Simulation summary

Calculations on tetragonal Na2BrI [P4/mmm, No. 123] with r²SCAN0 yield a calculated band gap of 6.1 eV.
Calculations on Y6Ir3CoNi2Zn3 [Imm2] with GGA-PBEsol yield a volume of 19 Å³/atom.
With rev-vdW-DF2, we obtain for monoclinic GaBr2I [C2/m, No. 12] (at 6 GPa) a hole mass (harmonic mean over directions) of 0.893 m_e.
Calculations on orthorhombic PdPtSi [Amm2, No. 38] (+3% uniaxial strain along [100]) with GGA-PBEsol yield a density of states within about 0.2 eV of the Fermi level of 0.223 states/eV per atom, an energy relative to the unstrained cell of 2.767 meV/atom and a uniaxial stress, positive in tension of 2.196 GPa.
With GW (G0W0@HSE06), we obtain for trigonal AlInSbAs [P3m1, No. 156] a calculated smallest direct gap of 0.867 eV.
Calculations on tetragonal Re5V3 [P4/mmm, No. 123] with PET-OMat-S (machine-learned potential) (remark: without LO-TO splitting) yield a highest zone-center phonon of 306 cm-1.
With MEAM (force field), we obtain for orthorhombic Ni3Cr5 [Cmmm, No. 65] (remark: doubtful: it relaxed to a cell whose proportions differ from the given one's by over 8%) a bulk modulus of 189 GPa.
With r²SCAN, we obtain for BaRhO6Cl [P312] (remark: doubtful: two programs disagree under PBEsol) a density of 5.011 g/cm³, a mean distance to the nearest neighbour of 1.881 Å, a lattice constant a of 4.971 Å and a mean distance from the Cl site to its 6 nearest neighbours of 1.759 Å.